r2SCAN meta-GGA gives the (110) facet of RuV2Ta (space group F-43m) (film thickness 6.5 Å) a workfunction of 4.68 eV.
r2SCAN meta-GGA predicts that I substituting for Se (site 3 of 4) in WNbS2Se2 (space group P3m1) (1 in every 16 substituted) (remark: doubtful: the cells may differ in a second way, such as a distortion that only some of them made, so their differences needn't come from the stated change) has an average DOS within approximately ±0.4 eV of the Fermi level of 0.316 states/eV per atom.
DFT (PBEsol) predicts that P substituting for O (site 3 of 4) in WBa2O5 (space group Pnma) (1 in every 20 substituted) has a substitutional energy of 6.36 eV.
HSE06 hybrid DFT predicts that a neutral Zn vacancy (site 3 of 4) in Ga3Zn7 (space group P-1) (30-atom supercell) has an average DOS within approximately ±0.4 eV of the Fermi level of 0.233 states/eV per atom.
HSE06 hybrid DFT gives Pt8Ti (space group I4/mmm) an average DOS within approximately ±0.4 eV of the Fermi level of 0.675 states/eV per atom.
DFT (PBEsol) gives the (100) facet of CdCa2As2 (space group Cmc21) (film thickness 8.6 Å) a surface formation energy of 1.00 J/m^2.
PBEsol+D3(BJ) predicts that SnRbCl3 (space group P21/m) has a calculated smallest valence-to-conduction band gap at the same k-point of 3.039 eV.
HISS gives the (110) facet of CoTa8 (space group I4/mmm) (film thickness 6.8 Å) an average DOS within approximately ±0.2 eV of the Fermi level of 0.828 states/eV per atom.
HISS gives Sc8B15C (space group P-6m2) an average DOS within approximately ±0.4 eV of the Fermi level of 0.208 states/eV per atom.
DFT (PBEsol) gives the (100) facet of Ge9C (space group Imm2) (film thickness 3.8 Å) an electron affinity (EA) of 4.31 eV.
DFT-LDA predicts that the neutral O interstitial in Bi2NiTi6 (space group P31m) (27-atom supercell) has an average DOS within approximately ±0.4 eV of the Fermi level of 0.973 states/eV per atom.
r2SCAN meta-GGA gives Al3CuRu (space group I4mm) an average DOS within approximately ±0.2 eV of the Fermi level of 0.228 states/eV per atom.